First-principles data

* Al2PSb (space group P3m1), on the lattice of Ga2PSb: r2SCAN bulk modulus 72 GPa
* intermetallic Ta5Mn4Rh (space group P4/mmm): r2SCAN volume 14.5 Å³/atom
* aluminum selenide (space group Imm2): WC mean electron mass 0.19 m_e
* intermetallic MoCu5 (space group Cmmm), on the lattice of MoNi5: SOGGA calculated band gap 0.00 eV
* Cr2Se2ClI (space group Pmm2), +1% biaxial strain in the (001) plane: MVS (remark: doubtful: the gap is so narrow that the bands may be crossed or inverted) calculated band gap 0.10 eV
* ZrSeTe (space group C2): vdW-DF2 density of states within about 0.4 eV of the Fermi level 0.219 states/eV per atom
* CdPt5Pd2 (space group I4/mmm): HISS volume 15.3 Å³/atom
* Pu4SeS3 (space group Pm-3m): HSEsol net moment 2.84 μB/atom